DFT results

Compound; Symmetry; Case; Method; Remark; Result
amorphous Al2O3 with 7.2 OH/nm²; -; "reaction [C4H9O3P]H* + Mo(NtBu)2(NMe2)2 → [C4H9O3P]Mo(NtBu)2(NMe2)* + HNMe2 (Mo(NtBu)2(NMe2)2 = bis(tert-butylimido)bis(dimethylamido)molybdenum) at a full inhibitor layer of butylphosphonic acid (bound by BuPO3H2 + OH* → PC4H10O3* + H2O; 5.4 per nm²), 1.11 nm² periodic slab model"; r2SCAN+rVV10; "one patch of a glass that a learned potential made; the reference layer relaxed to a lower form; the slab has a lower form"; "reacting H-N distance at the transition state 1.32 Å; reacting Mo-O distance at the transition state 3.92 Å; reacting O-H distance at the transition state 1.19 Å; reacting Mo-N distance at the transition state 2.09 Å"
an isolated pair of neutral Rb and Pt atoms; -; lowest electronic state found, spin-unrestricted; scalar-relativistic r2SCAN; -; "net number of unpaired spins (0.35 Å apart) 5; net number of unpaired spins (0.4 Å apart) 3; net number of unpaired spins (0.45 Å apart) 1; net number of unpaired spins (0.5 Å apart) 1; net number of unpaired spins (0.6 Å apart) 1; net number of unpaired spins (0.7 Å apart) 1"
TiB2; P6/mmm; Mo migration by the vacancy mechanism, on Ti's site, paired with a vacancy of Ti; optB86b-vdW on r2SCAN geometries; "the same calculation in r2SCAN missed its lab check; may not be converged with the cell's size"; activation energy of diffusion at a fixed vacancy concentration 6.68 eV
reaction C2H2* → 2 CH* on Al-terminated θ-CuAl2(001); -; -; RPBE//rev-vdW-DF2; not checked against measurements; reaction energy (each species adsorbed separately) -0.84 eV
Mo(110) (clean surface); -; "reaction C2H5O* + H2 → EtOH + H* at a full inhibitor layer of ethanol (bound by EtOH → C2H5O* + ½ H2; 5.9 per nm²), 1.54 nm² periodic slab model"; RPBE//r2SCAN+rVV10; "r2SCAN+rVV10 missed its lab check on layers' densities and losses; the reference surface relaxed to a lower form"; reaction energy (from the separated reactants to the separated products) -0.95 eV
CH3NH2* → CH3NH* + H* on Al/Ni-terminated NiAl(110); -; -; harmonic transition-state theory on rev-vdW-DF2; this method missed its lab check on barriers; "log10 of the forward rate constant in s⁻¹ (200 °C) 3.5; log10 of the forward rate constant in s⁻¹ (300 °C) 5.2; log10 of the forward rate constant in s⁻¹ (400 °C) 6.4; log10 of the backward rate constant in s⁻¹ (300 °C, per site at unit coverages) 6.4; log10 of the reaction probability per collision from the gas (300 °C) -2.5"
amorphous SiO2 with 4.1 OH per nm²; -; "reaction MoF6 → MoF5* + F* at a full inhibitor layer of butylphosphonic acid (bound by BuPO3H2 + OH* → PC4H10O3* + H2O; 3.4 per nm²), less one molecule per cell,, 1.45 nm² cell"; HSE06-D3(BJ)//r2SCAN+rVV10; "not checked against measurements; one patch of a glass that a learned potential made; the slab has a lower form"; reaction energy (from the separated reactants to the adsorbed products) -0.03 eV
anatase TiO2 with 1 Sc for Ti and 1 Cl for O in 8 formula units; -; lowest arrangement found, stress-free, space group Cm, the ideal anatase cell's axes a ≤ b; LDA; "the same calculation in PBEsol on the r2SCAN+rVV10 structure missed its lab check; functionals give different space groups"; "optical permittivity along a 6.46; optical permittivity along b 6.32; optical permittivity along c 6.08"
O-transfer step from adsorbed CF3C(O)CO to the Rh(211) surface, CF3C(O)CO* → CC(CF3)O* + O*; -; -; RPBE//rev-vdW-DF2; not checked against measurements; reaction energy (each species adsorbed separately) -0.39 eV
RuAl; Pm-3m; tensile loading in the [100] direction, uniaxial stress state; r2SCAN; -; stiffness of the softest long-wavelength acoustic wave (at 15% tensile strain) 54.2 GPa
monoclinic HfO2; P21/c; Cr_Hf center, charge +2, spin 1, about C1 symmetry, nucleus: O with 1 Cr at 1.76 Å and 2 Hf at 2.16 to 2.19 Å, 1.76 Å from the atom with the most spin; HSE06; a lower, rearranged state exists; "principal ¹⁷O hyperfine value (smallest in size) 5.23 MHz; principal ¹⁷O hyperfine value (middle in size) 10.3 MHz; principal ¹⁷O hyperfine value (largest in size) -11.9 MHz; core-polarization part of the isotropic ¹⁷O hyperfine coupling 1.13 MHz"
Se-site Cu in free-standing 2H-MoSe2 single layer; -; -; r2SCAN+rVV10 + SOC; such values missed their lab check; "transition level above valence band (+1/0) 0.28 eV; transition level below conduction band (+1/0) 1.18 eV; transition level relative to the vacuum level (+1/0) -5.20 eV; transition level above valence band (0/-1) 1.14 eV; transition level below conduction band (0/-1) 0.32 eV; transition level relative to the vacuum level (0/-1) -4.34 eV"
aqueous-phase Zr–O bond scission via O-attack of NH2OH on the ZrO2 model cluster Zr(OH)3-OZr(OH)3; -; explicit solvation by 3 extra waters, 1 molar etchant, direct channel, not via an adduct; LC-ωPBE-D3(BJ)/SMD//B3LYP-D4; "this method missed its lab check; the change with temperature is unreliable; the metal has fewer neighbors than in many solids, so may react far more easily than its film; the metal may hold too few waters; ωB97M-V's barriers on metals are below measured ones; forms with a further bridge, which can be much lower, were left out"; log10 of the Eyring rate per bond in s⁻¹ (80 °C, 1 mol/L of etchant) 5.4
the gas-phase dissociative electron attachment e⁻ + SnCl2(OEt) → SnCl2⁻ + OEt; -; -; r2SCAN-D4//ωB97X-D3(BJ); "not checked against measurements; a structure keeps a stray imaginary mode"; thermochemical threshold energy at 0 K -0.32 eV
alpha-TeO2; P41212; Ge_Te center; HSE06; the host's gap may be too narrow; "transition level above valence band (0/-2) 2.71 eV; transition level below conduction band (0/-2) 1.50 eV"
(Al_Hf, V_O) defect pair at the 180° domain wall parallel to (010) in the polar orthorhombic Pca2₁ phase of HfO2; -; same tetragonal distortion in both domains, no polar-layer offset, q = +1, complex at nonpolar parent coordinates (0, 0, 0) and (0.25, -0.25, 0.25), 3-coordinate O site, 53 Å² of DW per complex, DW motion without O leaving its cation tetrahedron; r2SCAN on r2SCAN+rVV10 geometries; "not checked against measurements; the defect partly reverses its neighbours; the wall slides freely from some places; only estimated from the clean wall's barrier; uncorrected for its images' field, which can attract the wall"; "highest overall climb for the wall to pass the defect (easier direction) 0.683 eV; highest overall climb for the wall to pass the defect (harder direction) 1.332 eV"
H_i near the SiO2/GaN interface, both polar faces of GaN; -; 4.8 Å into the GaN from interface 2, the N face, (000-1), of GaN against SiO2, bonded to 1 N at charge +1, bonded to 3 Ga at charge -1, Fermi level at the VBM of GaN, against H2 molecules; HSE06; "one site in one model; not checked against measurements"; "formation energy (charge +1) -0.83 eV; formation energy (charge 0) 2.97 eV; formation energy (charge -1) 4.82 eV"
TiCl4* + H* → TiCl3* + HCl* on the Si-terminated TiSi(210) surface (b < c < a); -; -; optB88-vdW//rev-vdW-DF2; this method puts whole depositions too far uphill; reaction energy (each species adsorbed separately) 1.12 eV
gas-phase reaction [ScF3]2 → 2 ScF3; -; -; r2SCAN-D4//PBE0-D3(BJ); not checked against measurements; dissociation enthalpy at 298 K 237.9 kJ/mol
a-InGaZnO4 obtained at a quenching rate of 270 K ps⁻¹; -; "Ga atom (bonded to 5 O; 3.53 Å from the defect) at an O vacancy (charge +2; the missing O was bonded to 3 In; nearest metals In at 2.3 Å, In at 2.5 Å, In at 2.7 Å, In at 3.2 Å and Ga at 3.5 Å)"; r2SCAN; "such values missed their lab check; a learned potential made the glass; the sign means little, as η is near 1"; "quadrupole coupling C_Q of ⁷¹Ga 14.2 MHz; field-gradient asymmetry η 0.97"
Mo_Ti substitutional defect at the (011) twin boundary in C54-type TiSi2; -; A = 1.13 nm² per solute, unit cell set with c > b > a; r2SCAN; not checked against measurements; segregation energy from a substitutional site in bulk TiSi2 (negative if bound) (most stable site) 0.06 eV
reaction Ir(C2H4)2(acac)(g) + 3 (CH3)2NNH2(g) → Ir(s) + 3 CH3NCH2(g) + 2 C2H4(g) + 3 HCN(g) + 2 CO(g) + 13/2 H2(g); -; acac: acetylacetonate; ωB97M(2) with measured sublimation enthalpies; the same calculation in ωB97M-V missed its lab check; reaction enthalpy at 298 K 6.32 eV
non-crystalline Ga2O3; -; "O atom (bonded to 3 Ga; 2.66 Å from the defect) at an O vacancy holding one H (charge +1; as H on metal; the missing O was bonded to 4 Ga; nearest metals Ga at 1.8 Å, Ga at 2.1 Å, Ga at 2.2 Å, Ga at 2.3 Å and Ga at 3.4 Å)"; r2SCAN; "not checked against measurements; a learned potential made the glass; without the cell's charged background, about 0.2 eV higher per unit of positive charge; with the core hole its sign may differ"; "initial-state O 1s binding-energy shift (relative to its element's mean in the defect-free film) 0.36 eV; initial-state O 1s binding-energy shift (relative to the same atom without the defect) -0.06 eV"
wz-Al0.67Sc0.33N with a cation-site B concentration of 2.08%; -; stress-free, single Al31Sc16BN48 special quasirandom structure, collective polarization reversal through the hexagonal-BN-like intermediate; HSE06 on r2SCAN+rVV10 geometries; not checked against measurements; switching barrier 94.2 meV per formula unit